Calculated properties

formula & symmetry & theory & result \\
\hline
YCo$_{6}$Ga$_{6}$ & Immm & DFT-PBE & lattice constant a 5.051 Å; lattice constant b 8.186 Å; lattice constant c 8.622 Å \\
Nb$_{2}$CoInS$_{2}$ & Pm & DFT-PBE & lattice constant a 5.252 Å; lattice constant b 3.288 Å; lattice constant c 6.137 Å; density 7.044 g/cm³; mean distance to the nearest neighbour 2.349 Å; β of the conventional cell 109.5 ° \\